Task: estimate the r²SCAN result for niobium rhodium carbide (Nb4RhC2) [Cmcm].
Answer: electrons per atom (filled shells, Nb 4d) 4.0, band centre from the Fermi level (filled shells, Nb 4d) -3.16 eV, electrons per atom (filled shells, Rh 4d) 8.2, band centre from the Fermi level (filled shells, Rh 4d) -3.33 eV, electrons per atom (filled shells, C 2p) 3.2 and band centre from the Fermi level (filled shells, C 2p) -4.34 eV

Task: estimate the r2SCAN+U result for Ag2BrCl3Cu [R-3m].
Answer: electrons per atom (filled shells, Cl 3p) 5.6 and band centre from the Fermi level (filled shells, Cl 3p) -3.00 eV

Task: estimate the r2SCAN+U result for FeLi2O8P2V [P2_1/m].
Answer: electrons per atom (filled shells, Fe 3d) 6.2, band centre from the valence band top (filled shells, Fe 3d) -4.35 eV, electrons per atom (filled shells, V 3d) 3.5, band centre from the valence band top (filled shells, V 3d) -0.81 eV, electrons per atom (filled shells, P 3p) 1.1 and band centre from the valence band top (filled shells, P 3p) -8.11 eV

Task: estimate the r²SCAN result for the Gd-Pa-Ru compound GdPaRu2 [P4/mmm].
Answer: electrons per atom (filled shells, Gd 5d) 2.0, band centre from the Fermi level (filled shells, Gd 5d) -2.22 eV, electrons per atom (filled shells, Gd 4f) 7.0, band centre from the Fermi level (filled shells, Gd 4f) -5.26 eV, electrons per atom (filled shells, Pa 6d) 3.0 and band centre from the Fermi level (filled shells, Pa 6d) -3.29 eV

Q: What does r2SCAN+U give for potassium lanthanum plutonium chloride (KLaPuCl6) [P-31c]?
A: The electrons per atom (filled shells, K 3p) is 5.9, the band centre from the valence band top (filled shells, K 3p) is -15.54 eV, the electrons per atom (filled shells, La 5d) is 1.2, the band centre from the valence band top (filled shells, La 5d) is -5.94 eV, the electrons per atom (filled shells, La 4f) is 0.2 and the band centre from the valence band top (filled shells, La 4f) is -4.52 eV.

Task: estimate the r²SCAN result for Dy3Pt2Ga9 [Immm].
Answer: electrons per atom (filled shells, Ga 4p) 2.2 and band centre from the Fermi level (filled shells, Ga 4p) -3.73 eV

Task: estimate the r²SCAN result for the In-Ga compound InGa2 [Cmmm].
Answer: electrons per atom (filled shells, In 5s) 1.2, band centre from the Fermi level (filled shells, In 5s) -4.55 eV, electrons per atom (filled shells, In 5p) 1.6, band centre from the Fermi level (filled shells, In 5p) -4.17 eV, electrons per atom (filled shells, Ga 4s) 1.3 and band centre from the Fermi level (filled shells, Ga 4s) -5.15 eV

Q: What does r2SCAN+rVV10 give for C10H4ClNO2S2 [Pnma]?
A: The electrons per atom (filled shells, C 2p) is 2.6, the band centre from the valence band top (filled shells, C 2p) is -4.94 eV, the electrons per atom (filled shells, H 1s) is 0.7, the band centre from the valence band top (filled shells, H 1s) is -5.25 eV, the electrons per atom (filled shells, O 2p) is 4.5 and the band centre from the valence band top (filled shells, O 2p) is -3.59 eV.

Q: What does r2SCAN+rVV10 give for potassium strontium gallium antimonide (K3Sr3GaSb4) [P6_3mc]?
A: The electrons per atom (filled shells, K 3p) is 6.0, the band centre from the valence band top (filled shells, K 3p) is -14.79 eV, the electrons per atom (filled shells, Ga 4s) is 1.1, the band centre from the valence band top (filled shells, Ga 4s) is -6.80 eV, the electrons per atom (filled shells, Ga 4p) is 2.2 and the electrons per atom (filled shells, Sb 5s) is 1.7.

Task: estimate the r²SCAN result for Sr2Cu3InGa4 [P-4m2].
Answer: electrons per atom (filled shells, Cu 3d) 9.7, band centre from the Fermi level (filled shells, Cu 3d) -3.11 eV, electrons per atom (filled shells, In 5s) 1.0, band centre from the Fermi level (filled shells, In 5s) -6.18 eV, electrons per atom (filled shells, In 5p) 2.3 and band centre from the Fermi level (filled shells, In 5p) -3.35 eV

Q: What does r²SCAN give for lanthanum aluminum germanide (LaAl3Ge2) [P6_3/mmc]?
A: The electrons per atom (filled shells, Ge 4s) is 1.3, the band centre from the Fermi level (filled shells, Ge 4s) is -8.55 eV, the electrons per atom (filled shells, Ge 4p) is 2.8 and the band centre from the Fermi level (filled shells, Ge 4p) is -3.61 eV.

Q: What does r²SCAN give for CaScS2F [P4/nmm]?
A: The electrons per atom (filled shells, Sc 3d) is 1.5, the band centre from the valence band top (filled shells, Sc 3d) is -2.41 eV, the electrons per atom (filled shells, S 3p) is 5.0, the band centre from the valence band top (filled shells, S 3p) is -1.99 eV, the electrons per atom (filled shells, F 2p) is 5.8 and the band centre from the valence band top (filled shells, F 2p) is -4.27 eV.

Task: estimate the r²SCAN result for RhInSn [I4/mmm].
Answer: electrons per atom (filled shells, Rh 4d) 8.5, band centre from the Fermi level (filled shells, Rh 4d) -2.57 eV, electrons per atom (filled shells, In 5s) 1.1, band centre from the Fermi level (filled shells, In 5s) -6.16 eV, electrons per atom (filled shells, In 5p) 2.0 and band centre from the Fermi level (filled shells, In 5p) -3.57 eV

Task: estimate the r²SCAN result for Hf3RhIr2Al3 [P-62m].
Answer: electrons per atom (filled shells, Al 3p) 2.3 and band centre from the Fermi level (filled shells, Al 3p) -3.30 eV

Task: estimate the r²SCAN result for Sc6Ti7Ni16 [Fm-3m].
Answer: electrons per atom (filled shells, Sc 3d) 1.8, band centre from the Fermi level (filled shells, Sc 3d) -1.80 eV, electrons per atom (filled shells, Ti 3d) 3.0, band centre from the Fermi level (filled shells, Ti 3d) -2.21 eV, electrons per atom (filled shells, Ni 3d) 8.8 and band centre from the Fermi level (filled shells, Ni 3d) -2.25 eV

Q: What does r²SCAN give for half-Heusler hafnium nickel tin?
A: The electrons per atom (filled shells, Hf 5d) is 3.1, the band centre from the valence band top (filled shells, Hf 5d) is -2.17 eV, the electrons per atom (filled shells, Ni 3d) is 8.8, the band centre from the valence band top (filled shells, Ni 3d) is -2.16 eV, the electrons per atom (filled shells, Sn 5s) is 1.3 and the band centre from the valence band top (filled shells, Sn 5s) is -7.86 eV.